Computed values

ordered Hf<sub>0.2</sub>Ti<sub>0.8</sub>SSe (P3m1) / PBE+D3(BJ) / cell parameter a: 3.467 Å / c-axis lattice parameter: 28.66 Å / mass density: 5.149 g/cm³ / nearest-neighbor distance averaged over all atoms: 2.490 Å